DFT (r2SCAN) predicts that a nitrogen dangling bond with two Ga neighbours and one Al neighbour plus an added F atom, near the interface of SiO2 grown on the polar faces of Al0.25Ga0.75N (1.1 Å from the SiO2/N-face Al0.25Ga0.75N(000-1) interface (interface 2), on the Al0.25Ga0.75N side) (remark: one site in one model; the site was built around H, so may be tight; a lower structure may be missing; not checked against measurements) has an EB for F relative to F_i 4.8 Å into Al0.25Ga0.75N (EF at Al0.25Ga0.75N VBM, EB > 0 bound) of 2.39 eV.